r2SCAN meta-GGA predicts that the point defect Ag_Hf in monoclinic HfO2 (space group P21/c) (N↑ − N↓ equivalent to 0 μB at q = -1 and 1 μB at q = -2) (remark: such energies were too low in their lab check) has a vertical emission energy if radiative (electron capture at charge -1) of 1.93 eV and a vertical photoionization energy (electron release from charge -2) of 3.98 eV.